With B2GP-PLYP-D3(BJ)//ωB97X-D3(BJ), we obtain for dissociative electron attachment to gas-phase RhCl2Br yielding RhCl2⁻ + Br (remark: not checked against measurements; a ground state's spin is unsure) a 0 K thermochemical threshold energy of -1.58 eV.

With r²SCAN ΔSCF on HSE06 geometries, we obtain for an O atom (bonded to 2 Si at 1.62 to 1.64 Å with an angle of 177°; 2.6 Å from the defect's centre; 0.2 Å into the Si from the Si/SiO2 interface at the channel's lower face) at an O vacancy (charge 0; 0.9 Å into the amorphous SiO2 from the Si/SiO2 interface at the channel's lower face) in a stack of HfO2/SiO2 on a (001)-oriented silicon substrate (remark: atoms' shifts narrowly missed their lab check; one small model of the interface; includes this model's interface dipole) an O 1s XPS peak shift on the binding-energy scale, measured from the mean position inside the defect-free amorphous SiO2 covering the top of the channel of -1.30 eV.

With optB88-vdW//PBE0-D3(BJ), we obtain for the gas-phase reaction NbBr4 → NbBr3 + Br (remark: not checked against measurements) a reaction enthalpy at 298 K of 358.5 kJ mol⁻¹.

Calculations on an isolated pair of neutral Ga and Ba atoms (lowest electronic state found) with scalar-relativistic r²SCAN yield a HOMO eigenvalue at an interatomic distance of 1.3 Å of -3.12 eV, a HOMO eigenvalue at an interatomic distance of 1.4 Å of -3.08 eV, a HOMO eigenvalue at an interatomic distance of 1.5 Å of -3.01 eV, a HOMO eigenvalue at an interatomic distance of 1.6 Å of -2.92 eV, a HOMO eigenvalue at an interatomic distance of 1.8 Å of -2.69 eV and a HOMO eigenvalue at an interatomic distance of 2 Å of -2.46 eV.

With r²SCAN+rVV10, we obtain for the reaction O-H* + RuCpEt(CO)2 → O-Ru(C5H5)(CO)2* + C2H6 (RuCpEt(CO)2 = dicarbonyl(cyclopentadienyl)(ethyl)ruthenium) at a full inhibitor layer of (dimethylamino)trimethylsilane (bound by SiMe3(NMe2) + H* → SiC3H9* + C2H7N; 0.7 per nm²) on methylated a-SiO2 (SiOCH model) with 2.8 Si-CH3 and 1.4 OH per nm² (1.45 nm² surface unit cell) (remark: not checked against measurements; one patch of a glass that a learned potential made; the slab may have a lower form) a ΔE, separated reactants → adsorbed products of 0.08 eV and an overall energy change of reaction from isolated reactants to isolated products of 0.36 eV.

With HSE06-D3//r²SCAN+rVV10, we obtain for H2 on fluorinated cubic bixbyite In2O3(111) at 10.1 F nm⁻² (associative (non-dissociative) adsorption at 0.56 nm⁻²) (remark: not checked against measurements; one of several forms of this termination) a binding energy to the surface (negative if bound) of -0.17 eV.

Calculations on GaAs (F-43m) with C on 3.12% of the As sites (6.9×10²⁰ cm⁻³) (periodic array of neutral dopants, at the undoped r2SCAN lattice, no spin-orbit coupling) with TASK on r²SCAN geometries (remark: not checked against measurements) yield an E_VBM − E_F of 0.223 eV and a conduction band edge energy measured from the Fermi level of 1.560 eV.

Calculations on rutile-structured TiO2 with 2 aluminum substituted for titanium and 1 missing oxygen atom per 8 formula units (lowest-energy arrangement considered, -1% biaxial epitaxial strain, (110) film, space group Cm, No. 8, ideal rutile axes ordered a ≤ b) with LDA (remark: not checked against measurements) yield an a-axis length of 4.498 Å, a unit cell parameter b of 4.498 Å, a unit-cell edge length c of 2.898 Å, a cell volume divided by the number of formula units of 29.29 Å^3 and a largest cell-angle deviation Δθ_max from 90° of 2.7 deg.